the gas-phase oxidative addition NiCl2 + H2 → NiH2Cl2 | PBE0-D3(BJ)//ωB97X-D3(BJ) (remark: the same calculation in ωB97M-V missed its lab check on transition metals' reaction enthalpies; a species has a lower, rearranged form; a species is a high-lying quintet, not what would really form) | 298 K reaction enthalpy 366.6 kJ/mol
formation of [Sn(C₅H₇O₂)(OH)₃(H₂O)] from [Sn(OH)₄(H₂O)₂] and C₅H₈O₂ in aqueous solution with release of 2 H₂O, ligand, in any protonation state: acetylacetonate | PBE0-D3(BJ)/SMD//B3LYP-D4 with 12 explicit outer waters (remark: not checked against measurements, and ωB97M-V/SMD's mean absolute error on binding constants is 1.8 log units) | log Keq at 25 °C 6.0
Ti–I pair (neutral atoms, isolated), vs. Ecm, classical scattering on the repulsive part of V(r), lowest state found | scalar-relativistic LDA (remark: not checked against measurements) | transport cross section at 100 eV 4.76 Å² | transport cross section at 300 eV 2.90 Å² | transport cross section at 1000 eV 1.47 Å² | transport cross section at 3000 eV 0.753 Å²
InGaZnO₄ (P2/m, No. 10), N–Li defect pair (N_O–Li_Zn), Ga and Zn ordered in rows, charge +3, spin 1/2, on the O site with 2 Ga and 2 Zn at a mean 1.99 Å, about C1 symmetry, nucleus: Ga with 5 O at 1.86 to 2.12 Å, 3.25 Å from the atom with the most spin | DD-PBE0 on HSE06 geometries | nuclear quadrupole coupling constant (NQCC) of gallium-69 41.9 MHz | net spin within the atom's Voronoi cell 0.006 electrons
the gas-phase dissociative electron attachment e⁻ + NiF(acac) → NiF + acac⁻, acac: acetylacetonato | B2GP-PLYP-D3(BJ)//ωB97X-D3(BJ) (remark: not checked against measurements) | thermochemical onset at 0 K 1.21 eV
amorphous In-Ga-Zn-O (In:Ga:Zn = 5:1:3), O atom (bonded to 3 In and 1 Ga at 1.86 to 2.46 Å), sample 4, generated by quenching, no defect introduced | r2SCAN with semicore states (remark: such values missed their lab check; a learned potential made the glass) | NQCC C_Q for ¹⁷O 3.15 MHz
a-SiO₂ terminated by OH at an areal density of 4.1 nm⁻², band of the bend of SiH bonded to two Cl and O (mixed with the skeletal bend at SiH bonded to two Cl and O; the higher in wavenumber of 2 such; one mode per cell) at the reacting site after the step O-H* + SiHCl3 → O-SiHCl2* + HCl, in-plane cell area of 1.5 nm² | GGA-PBEsol (remark: such values missed their lab check in r2SCAN+rVV10; one small patch, and a learned potential made the glass; the product may have lower forms) | harmonic vibrational frequency 805 cm⁻¹
cyclo[CCCH2CH2CHCHCH2CH] adsorbed on Rh(211) | rev-vdW-DF2 | net atoms-in-molecules (AIM) charge of the adsorbate -0.35 e | adsorption-induced work function change at a coverage of one adsorbate per 1.07 nm² -0.91 eV | highest harmonic vibrational frequency of the adsorbate 3044 cm⁻¹
amorphous form of In₂O₃, O atom (bonded to 4 In; 3.98 Å from the defect) at interstitial H (charge -1; as a hydroxyl; nearest metals In at 2.6 Å, In at 2.7 Å, In at 3.0 Å, In at 3.2 Å and In at 3.2 Å) | HSE06 on r2SCAN geometries (remark: such values missed their lab check; a learned potential made the glass; it may ionize in a larger cell; metals trap two of the electrons, and in HSE06 such forms are almost never as stable as charge +1; includes a lasting rearrangement of the glass; the sign means little, as η is near 1) | NQCC C_Q for ¹⁷O 1.36 MHz
a-Al₂O₃ with an OH site density of 7.2 sites/nm², reaction O-H* + HfCl4 → O-HfCl3* + HCl at a full inhibitor layer of butylphosphonic acid (bound by BuPO3H2 + OH* → PC4H10O3* + H2O; 5.4 per nm²), less one molecule per cell,, A = 1.11 nm² per cell | HSE06-D3(BJ)//r2SCAN+rVV10 (remark: not checked against measurements; one patch of a glass that a learned potential made; the reference layer relaxed to a lower form; the slab has a lower form) | reaction energy to the fully separated products, referenced to the separated reactants 0.13 eV
bare amorphous HfO2, recoil ejection of O from the surface, one trajectory with 10.46 eV imparted along the outward normal to the topmost atom, O, held to the surface by 2 O-Hf bonds, 1.19 nm² surface cell at 0 K | r2SCAN molecular dynamics (remark: a learned potential made the glass) | potential energy change ΔV at 4.93 fs along the trajectory 1.78 eV | potential energy change ΔV at 10.66 fs along the trajectory 4.83 eV | potential energy change ΔV at 16.67 fs along the trajectory 6.89 eV | potential energy change ΔV at 25.9 fs along the trajectory 8.12 eV | potential energy change ΔV at 36.91 fs along the trajectory 8.71 eV | potential energy change ΔV at 49.61 fs along the trajectory 9.09 eV
Co(EtCp)2 adsorbed on Al/Co-terminated CoAl(110) | optB88-vdW//rev-vdW-DF2 (remark: the same calculation in rev-vdW-DF2 missed its lab check on binding energies) | harmonic Gibbs free energy of adsorption at 10 Pa and 200 °C -0.14 eV | harmonic Gibbs free energy of adsorption at 10 Pa and 300 °C 0.18 eV | harmonic Gibbs free energy of adsorption at 10 Pa and 400 °C 0.49 eV
gas-phase reaction BCl2(NEtMe) → BCl2 + NEtMe | a collision-limit estimate on PBE0-D3(BJ) (remark: not checked against measurements) | log₁₀ of the upper-bound high-pressure-limit rate coefficient in s⁻¹ at 200 °C -35.6 | log₁₀ of the upper-bound high-pressure-limit rate coefficient in s⁻¹ at 300 °C -25.9 | log₁₀ of the upper-bound high-pressure-limit rate coefficient in s⁻¹ at 400 °C -19.2
Au2ScAl (Fm-3m) | GGA-PBEsol (remark: not checked against measurements; the phonons aren't converged; the lattice has imaginary phonons at 295 K in one or more functionals) | ρ₀λ figure of merit in the constant-mean-free-path approximation 10.2 ×10⁻¹⁶ Ω m²
bare, unpassivated (110) RuAl, Cl atom (in Cl3OW; bonded to W) of reacted WOCl4 (split into Cl3OW (on Al and Ru) and Cl (on Al and Ru)), areal coverage of 1.00 per square nanometer | r2SCAN+rVV10 (remark: other products may be lower) | length of the Cl–W bond 2.29 Å | z coordinate relative to the highest non-hydrogen atom of the slab without adsorbate 3.9 Å
Si (Fd3̄m, No. 227), In_Si at a 60-degree perfect dislocation, Burgers vector 1/2⟨110⟩, line along ⟨110⟩, glide plane (111), core structure: glide set, with a 5/7 ring and its core atoms paired along the line, one defect per 15.4 Å of line | dielectric-dependent r2SCAN hybrid on r2SCAN geometries (remark: the same calculation in r2SCAN missed its lab check) | defect–dislocation binding energy for q = -1, positive for attraction 1.23 eV
wurtzite AlN (P6₃mc, No. 186), Ir substituting for Al (Ir_Al) | HSE (remark: spin-orbit coupling matters here, and is left out; less sure for a partly filled d or f shell; a charge may not be stable; the host's gap may be too narrow) | (3-/4-) CTL above the VBM 5.49 eV | (3-/4-) CTL below the CBM 0.11 eV
reaction O2* → 2 O* on Ru/Si-terminated CsCl-type RuSi(110) | RPBE//rev-vdW-DF2 (remark: not checked against measurements) | ΔE_rxn (species adsorbed separately) -3.43 eV
interstitial S inside the layer in free-standing monolayer 1T-PtS2 | rev-vdW-DF2 (remark: the same atoms are lower as another defect; its spin or shape changed in this method; such values missed their lab check) | (2+/+) CTL above the VBM -0.80 eV | (2+/+) CTL below the CBM 2.56 eV | (+2/+1) charge transition level relative to the vacuum level -7.36 eV | (+/0) CTL above the VBM 0.29 eV | donor ionization energy (+/0) 1.47 eV | (+1/0) charge transition level relative to the vacuum level -6.28 eV
bare GaN(112̄0) surface, reaction Ga(CH3)3(g) → Ga(CH3)2* + CH3* (dissociative adsorption; Ga(CH3)2 goes to the N atom and CH3 to the Ga atom) at two bonded surface atoms (bare Ga and bare N), A = 1.14 nm² per surface cell | rev-vdW-DF2//r2SCAN+rVV10 (remark: not checked against measurements) | reaction energy relative to the separated reactants -1.80 eV
bare Ru(0001) slab, surface Ru atom (bonded to H and 9 Ru; level with the adsorbate-free surface's top heavy atom; one of 2 alike) beside reacted SiH2(NHtBu)2 (split into C8H21N2Si (on Ru) and H (on Ru)), areal coverage of 0.63 per square nanometer | r2SCAN+rVV10 (remark: other products may be lower) | length of the Ru–H bond 1.93 Å | minimum bond distance r_min(Ru–Ru) 2.57 Å | longest Ru–Ru bond 2.74 Å
Mo(110) (clean surface), reaction Mo(NtBu)2(NMe2)2 → Mo(NtBu)2(NMe2)* + NMe2* (Mo(NtBu)2(NMe2)2 = bis(tert-butylimido)bis(dimethylamido)molybdenum) at a full inhibitor layer of pyridine (bound by pyridine → C5H4N* + ½ H2; 4.6 per nm²), less one molecule per cell,, A = 1.54 nm² per cell | rev-vdW-DF2//r2SCAN+rVV10 (remark: not checked against measurements; from a constrained structure, not a true saddle; the top may be a constrained point on the way into the layer) | ETS relative to the separated reactants 1.66 eV | transition-state energy difference between the inhibited and uninhibited surfaces (inhibited − uninhibited, each at its best site) 5.67 eV
freestanding monolayer 2H-WSe₂ with CH at the Se site | HSE | stable charge state at midgap Fermi level -1 e | highest stable charge state 0.00 e | smallest stable q (signed) -1 e
perovskite polymorph of CaHfO₃, (001) layer biaxially strained by -2%, P21/m space group | GGA-PBEsol (remark: not checked against measurements) | min. optical phonon freq. at Γ (20 atoms/cell, no NAC) 80 cm⁻¹ | frequency of the highest zone-center optical mode (20 atoms per cell, no LO/TO splitting) 816 cm⁻¹